First-principles data

LaSbOSe₂ (space group P4/nmm) by r2SCAN+rVV10 → σ_abs/V for a small spherical nanoparticle in water at λ = 400–700 nm 23 μm²/μm³, σ_abs/V for a small spherical nanoparticle in water at λ = 700–1350 nm 3.6 μm²/μm³
BaNi₆Ga₁₂ (space group R3̄m) by DFT (r2SCAN) → σ_abs/V for a small spherical nanoparticle in water at λ = 400–700 nm 13 μm²/μm³, σ_abs/V for a small spherical nanoparticle in water at λ = 700–1350 nm 3.8 μm²/μm³
CaAg₂Al₂ (space group P4/nmm) by DFT (r2SCAN) → σ_abs/V for a small spherical nanoparticle in water at λ = 400–700 nm 30 μm²/μm³, σ_abs/V for a small spherical nanoparticle in water at λ = 700–1350 nm 3.9 μm²/μm³
LaY2Au2Zn2Si4 (space group Immm) by DFT (r2SCAN) → σ_abs/V for a small spherical nanoparticle in water at λ = 400–700 nm 14 μm²/μm³, σ_abs/V for a small spherical nanoparticle in water at λ = 700–1350 nm 6.5 μm²/μm³